With DFT (PBEsol), we obtain for monoclinic BiSb$_{6}$ [C2/m] a mean density of states in a window of roughly ±0.2 eV centred on E$_{F}$ of 0.508 states/eV per atom. Calculations on orthorhombic TiTaSi$_{4}$ [Amm2] with DFT (LDA) yield a crystal density of 6.742 g/cm^3, an avg. NN distance r$_{NN}$ of 2.486 Å, a cell length a of 3.553 Å, a b-axis length of 3.503 Å, a lattice constant c of 13.50 Å and a Ta-site bond length averaged over the 10 nearest neighbours of 2.680 Å. With DFT (PBE), we obtain for trigonal Te a K$_{0}$ of 20 GPa. Measurements on it find a bulk modulus of 23 GPa (298 K). With DFT (PBE), we obtain for B2 PtAl [Pm-3m] ((001) biaxial strain, ε$_{∥}$ = +1.5%, ε$_{⊥}$ = 0) a mean density of states in a window of roughly ±0.2 eV centred on E$_{F}$ of 0.349 states/eV per atom, a strain energy per atom of 7.882 meV atom⁻¹ and a direction-averaged in-plane stress σ$_{ip}$ (positive for tension) of 5.323 GPa. With DFT (r2SCAN), we obtain for monoclinic TiTaNbC$_{3}$ [Pm] (sheared by +4.5% between the [001] and [100] axes) a mean density of states in a window of roughly ±0.4 eV centred on E$_{F}$ of 0.309 states/eV per atom, a strain energy per atom of 16.46 meV atom⁻¹ and a stress in shear of 10.56 GPa. With PBEsol+D3, we obtain for orthorhombic Si$_{2}$GeO$_{6}$ [C222] (+2% uniaxial strain parallel to [100]) a strain energy per atom of 1.829 meV atom⁻¹ and a tension-positive uniaxial stress of 2.074 GPa. With DFT (PBE), we obtain for Ga3NAs2 [P3m1] (-0.5% uniaxial strain along [0001]) a cell length a of 3.812 Å, a lattice constant c of 9.334 Å, a crystal density of 5.273 g/cm^3, an avg. NN distance r$_{NN}$ of 2.230 Å, a shortest N–X distance (X in the first shell) of 1.958 Å and a d$_{max}$ from N to its first coordination shell of 1.958 Å. Calculations on monoclinic In$_{2}$Ga$_{2}$Se$_{3}$Te [Cm] ((100) plane strained biaxially by +1%) with PET-OMAD-S+D3(BJ) (machine-learned potential) yield a strain energy per atom of 1.442 meV atom⁻¹ and a direction-averaged in-plane stress σ$_{ip}$ (positive for tension) of 0.879 GPa.